First-principles data

Within r2SCAN+D3(BJ), a tantalum-on-nickel substitution in O1-nickel(IV) oxide [P-3m1] (1 in 9) is found to have a cell length a of 2.820 Å, an average distance from the dopant site to its 6 nearest neighbors of 1.983 Å and a volume change per atom of 3.966 %.